First-principles data

* 2×1-reconstructed Si(100) with both atoms of each dimer terminated by one H apiece, reaction Si-H* + Ru(dmpd)2 → Si-Ru(dmpd)* + Hdmpd (with further changes of bonds; Ru(dmpd)2 = bis(2,4-dimethylpentadienyl)ruthenium), slab cell with a surface area of 1.18 nm²: r²SCAN+rVV10 (remark: not checked against measurements) reaction energy (from the separated reactants to the adsorbed products) -0.55 eV